Calculated properties

Q: What does mBJ give for CdSnAsP [No. 9]?
A: The direction-averaged hole mass m_h (harmonic mean) is 0.165 m0.

Task: estimate the WC result for Li₉Bi₂Sb [No. 71].
Answer: direction-averaged hole mass m_h (harmonic mean) 0.238 m0

Task: estimate the r2SCAN result for GaAl5Sb4As2 [Pm].
Answer: direction-averaged hole mass m_h (harmonic mean) 0.203 m0 and enthalpy of mixing ΔH_mix from the Pmm2 end members GaAl₅As₆ and GaAl₅Sb₆ 19.14 meV per atom

Q: What does PBE+U give for Li₆VPO₈ [No. 6] (remark: doubtful)?
A: The direction-averaged hole mass m_h (harmonic mean) is 3.123 m0.

Q: What does r2SCAN+D3(BJ) give for beta-GaS [No. 194]?
A: The direction-averaged hole mass m_h (harmonic mean) is 0.468 m0.

Task: estimate the LDA result for Al2SSe [P-6m2].
Answer: direction-averaged hole mass m_h (harmonic mean) 0.465 m0, G_VRH 19.67 GPa, VRH-averaged elastic modulus E 49.44 GPa, C11 108.3 GPa, C12 28.19 GPa and C13 10.42 GPa

Q: What does PBEsol give for ordered Ti₀.₅Zr₀.₅O₂ [No. 14]?
A: The direction-averaged hole mass m_h (harmonic mean) is 2.704 m0 and the highest phonon frequency at q = 0 for the cell used in the calculation is 782.3 cm^-1.

Task: estimate the r2SCAN result for ordered Sn₀.₅Si₀.₅O₂ [No. 30] (remark: doubtful).
Answer: direction-averaged hole mass m_h (harmonic mean) 1.939 m0

Q: What does PBEsol give for Li3AlGa2O6 [C2/m]?
A: The direction-averaged hole mass m_h (harmonic mean) is 1.603 m0, the G_VRH is 88.32 GPa, the VRH-averaged elastic modulus E is 218.4 GPa, the highest phonon frequency at q = 0 for the cell used in the calculation is 603.0 cm^-1, the enthalpy of mixing ΔH_mix from the R3̄m end members LiGaO₂ and LiAlO₂ is 7.131 meV per atom and the Voigt-Reuss-Hill Poisson ratio ν_VRH is 0.237.

Q: What does r2SCAN give for Al₆AsP₅ [No. 157]?
A: The direction-averaged hole mass m_h (harmonic mean) is 0.427 m0.

Q: What does r2SCAN+D3(BJ) give for a sheet of BiSbTe3 [P2/m] (1 layer) (remark: doubtful)?
A: The direction-averaged hole mass m_h (harmonic mean) is 0.264 m0.

Q: What does revPBE+D3(BJ) give for AgBiTeCl₂ [No. 63]?
A: The direction-averaged hole mass m_h (harmonic mean) is 1.165 m0.

Task: estimate the LDA result for Sc₂In₂AlN₅ [No. 44] (remark: doubtful).
Answer: direction-averaged hole mass m_h (harmonic mean) 0.627 m0

Task: estimate the PBEsol result for In₃AlP₃Sb [No. 39] (remark: doubtful: the gap is so narrow that the bands may be inverted).
Answer: direction-averaged hole mass m_h (harmonic mean) 0.361 m0

Task: estimate the r2SCAN result for NaLi2Cu3Cl6 [P31m] (remark: doubtful).
Answer: direction-averaged hole mass m_h (harmonic mean) 1.639 m0

Task: estimate the PBEsol result for BaSr2ZrTi2O9 [P-3m1] (remark: doubtful).
Answer: direction-averaged hole mass m_h (harmonic mean) 1.167 m0

Q: What does mBJ give for Sc4In2AlGaN8 [Fmm2] (remark: doubtful)?
A: The direction-averaged hole mass m_h (harmonic mean) is 0.673 m0.

Task: estimate the PBEsol result for NaLi₃B₄O₈ [No. 1] (remark: doubtful).
Answer: direction-averaged hole mass m_h (harmonic mean) 2.694 m0

Q: What does LDA give for a nanosheet of CdH₂O₂ [No. 164] (3-layer) (remark: doubtful)?
A: The direction-averaged hole mass m_h (harmonic mean) is 1.035 m0.

Q: What does PBEsol give for In₈Al₃GaP₁₂ [No. 1]?
A: The direction-averaged hole mass m_h (harmonic mean) is 0.194 m0 and the enthalpy of mixing ΔH_mix from the Cm end members In₂GaP₃ and In₂AlP₃ is 0.183 meV per atom.

Task: estimate the LDA result for Mg2GeSiN4 [Pc].
Answer: direction-averaged hole mass m_h (harmonic mean) 1.614 m0

Q: What does PBEsol give for Cs₆TeSF₂ [No. 225]?
A: The direction-averaged hole mass m_h (harmonic mean) is 0.900 m0.

Q: What does PBEsol give for Ga₂AlInO₆ [No. 146] (remark: doubtful)?
A: The direction-averaged hole mass m_h (harmonic mean) is 1.463 m0.

Task: estimate the revPBE result for GeCSi₆O₁₆ [No. 81] (remark: doubtful).
Answer: direction-averaged hole mass m_h (harmonic mean) 7.090 m0

Q: What does PBEsol give for ordered AlAs₀.₈₇₅P₀.₁₂₅ [No. 156]?
A: The direction-averaged hole mass m_h (harmonic mean) is 0.298 m0 and the enthalpy of mixing ΔH_mix from the P63mc end members AlAs and AlP is 2.317 meV per atom.

Task: estimate the PBE result for GaAl5As3P3 [Pmm2].
Answer: direction-averaged hole mass m_h (harmonic mean) 0.261 m0, G_VRH 43.79 GPa, VRH-averaged elastic modulus E 109.7 GPa, highest phonon frequency at q = 0 for the cell used in the calculation 416.8 cm^-1, enthalpy of mixing ΔH_mix from the Pmm2 end members GaAl₅As₆ and GaAl₅P₆ 8.300 meV per atom and Voigt-Reuss-Hill Poisson ratio ν_VRH 0.252

Q: What does r2SCAN give for LaScTaNbO₈ [No. 82]?
A: The direction-averaged hole mass m_h (harmonic mean) is 1.762 m0.

Task: estimate the GLLB-SC result for HfSnSe₄ [No. 12].
Answer: direction-averaged hole mass m_h (harmonic mean) 0.403 m0

Q: What does SCAN give for ScGaIn2O6 [R3]?
A: The direction-averaged hole mass m_h (harmonic mean) is 2.027 m0.

Task: estimate the r2SCAN+D4 result for In4Al3GaS4Se4 [Pm].
Answer: direction-averaged hole mass m_h (harmonic mean) 0.392 m0

Q: What does r2SCAN give for YScF6 [Fm-3m] (remark: doubtful)?
A: The direction-averaged hole mass m_h (harmonic mean) is 4.005 m0.

Task: estimate the PBE result for ordered GaP₀.₈As₀.₂ [No. 44].
Answer: direction-averaged hole mass m_h (harmonic mean) 0.188 m0